formula & symmetry & theory & result & experiment \\
\hline
thorium nitride fluoride (ThNF) & R-3m & r²SCAN+rVV10 & mass per unit volume 9.44 g/cm³; decomposition energy (negative if stable) -117 meV/atom; crystal binding energy relative to isolated atoms 7.19 eV per atom & - \\
TiZrO2 & P31m & r2SCAN & mass per unit volume 6.14 g/cm³; crystal binding energy relative to isolated atoms 6.83 eV per atom; density of states at the Fermi level 0.05 per eV per atom & - \\
Ba4Sb2Te & I-42d & r²SCAN+rVV10 & mass per unit volume 5.37 g/cm³; decomposition energy (negative if stable) -50 meV/atom; crystal binding energy relative to isolated atoms 4.01 eV per atom & - \\
TlBiAs2O8 & I-4 & r2SCAN & mass per unit volume 7.84 g/cm³; decomposition energy (negative if stable) 3 meV/atom; crystal binding energy relative to isolated atoms 4.01 eV per atom & - \\
tetragonal zinc difluoride & - & r2SCAN & mass per unit volume 4.96 g/cm³; decomposition energy (negative if stable) -2559 meV/atom; crystal binding energy relative to isolated atoms 3.67 eV per atom & density = 4.95 g/cm³ (rutile, 296 K, X-ray density), cohesive energy = 244.8 kcal/mol (298 K, atomization enthalpy) \\
Ni2DyB2 & I4/mmm & r2SCAN & mass per unit volume 8.63 g/cm³; decomposition energy (negative if stable) 114 meV/atom; density of states at the Fermi level 0.54 per eV per atom & - \\
rock-salt SrO & Fm-3m & r2SCAN & mass per unit volume 5.01 g/cm³; decomposition energy (negative if stable) -830 meV/atom; crystal binding energy relative to isolated atoms 5.29 eV per atom & density = 4.99 g/cm³ (cubic, single crystal, 300 K), cohesive energy = 5.205 eV per atom \\
Zn2Rh3Ge & Cmmm & r2SCAN & mass per unit volume 10.56 g/cm³; decomposition energy (negative if stable) 16 meV/atom; crystal binding energy relative to isolated atoms 4.40 eV per atom; density of states at the Fermi level 0.24 per eV per atom & - \\
praseodymium pentaphosphide (PrP5) & P2_1/m & r2SCAN & mass per unit volume 3.73 g/cm³; decomposition energy (negative if stable) -29 meV/atom & - \\
Rh4LaBa & F-43m & PBE & mass per unit volume 9.66 g/cm³; decomposition energy (negative if stable) 0 meV/atom; crystal binding energy relative to isolated atoms 5.23 eV per atom; density of states at the Fermi level 0.94 per eV per atom & - \\
β-magnesium molybdate & - & r2SCAN & mass per unit volume 3.81 g/cm³; decomposition energy (negative if stable) -46 meV/atom; crystal binding energy relative to isolated atoms 5.61 eV per atom & - \\
LaBaS2 & R-3m & PBE & mass per unit volume 4.93 g/cm³; decomposition energy (negative if stable) 33 meV/atom; crystal binding energy relative to isolated atoms 5.18 eV per atom; density of states at the Fermi level 0.44 per eV per atom & - \\
ZrBiLiF8 & I-4 & r2SCAN & mass per unit volume 5.22 g/cm³; decomposition energy (negative if stable) 22 meV/atom; crystal binding energy relative to isolated atoms 4.84 eV per atom & - \\
Ni4MgLa & F-43m & r²SCAN+rVV10 & mass per unit volume 7.54 g/cm³; decomposition energy (negative if stable) -15 meV/atom; crystal binding energy relative to isolated atoms 4.51 eV per atom; density of states at the Fermi level 0.65 per eV per atom & - \\
zircon-type neodymium orthovanadate & - & r2SCAN & mass per unit volume 4.93 g/cm³ & - \\
Ir2ZrSi2 & I4/mmm & r2SCAN & mass per unit volume 11.42 g/cm³; decomposition energy (negative if stable) 17 meV/atom; crystal binding energy relative to isolated atoms 6.85 eV per atom; density of states at the Fermi level 0.31 per eV per atom & - \\
ZrOSe & P4/nmm & r2SCAN & mass per unit volume 6.86 g/cm³; decomposition energy (negative if stable) 58 meV/atom; crystal binding energy relative to isolated atoms 6.29 eV per atom & - \\
GaCs2F5 & I4mm & r2SCAN & mass per unit volume 3.97 g/cm³; crystal binding energy relative to isolated atoms 4.07 eV per atom & - \\
scheelite-type lithium scandium tetrafluoride & - & r2SCAN & mass per unit volume 3.42 g/cm³; decomposition energy (negative if stable) -9 meV/atom; crystal binding energy relative to isolated atoms 5.42 eV per atom & - \\
MoGeB & Cmcm & r²SCAN+rVV10 & mass per unit volume 8.43 g/cm³; crystal binding energy relative to isolated atoms 5.53 eV per atom; density of states at the Fermi level 0.493 per eV per atom & - \\
Tl2AlF5 & P4/mmm & r²SCAN+rVV10 & mass per unit volume 6.24 g/cm³; decomposition energy (negative if stable) 25 meV/atom; crystal binding energy relative to isolated atoms 4.54 eV per atom & - \\
double perovskite TaScBa2O6 & Fm-3m & r2SCAN & mass per unit volume 7.09 g/cm³; decomposition energy (negative if stable) -103 meV/atom; crystal binding energy relative to isolated atoms 6.81 eV per atom & - \\
InCo2Pr & Pmma & r2SCAN & mass per unit volume 7.88 g/cm³; decomposition energy (negative if stable) 89 meV/atom; density of states at the Fermi level 0.51 per eV per atom & - \\
Cd4Al6O12Te & I-43m & r2SCAN & mass per unit volume 4.28 g/cm³; decomposition energy (negative if stable) -15 meV/atom; crystal binding energy relative to isolated atoms 5.25 eV per atom & - \\